rhombohedral ordered In1.5Ga0.5O3 [R3], +2.4% isotropic strain within the (0001) plane
functional: PBE
V/N: 13 Å3/atom